Calculated properties

Q: What does RPBE on r2SCAN+rVV10 geometries give for isolated Ta atom on a suspended pristine 1T-ZrS2 monolayer (remark: not checked against measurements)?
A: The barrier to cross the sheet from its landing position is 1.67 eV.

Task: estimate the r2SCAN on r2SCAN+rVV10 geometries result for the reaction Si-Si + HF → Si-F + H-Si of one molecule with one Si-Si bond in amorphous SiOₓ with x = 1.75 (modelled as Si40O70) (at one 2.38 Å bond picked as typical, with the attacked Si bonded to 3 O and 1 Si, and the leaving Si to 3 O and 1 Si at angles of 109°, 110° and 117° to the bond) (remark: barely checked against measurements; the glass is a bond-switching model; other bonds change too; probably about 0.2 eV too low, to judge by coupled cluster on molecules).
Answer: energy of the activated complex relative to the free gas and the bare glass 1.58 eV and ΔE‡ relative to the molecule's lowest minimum beside the bond 1.84 eV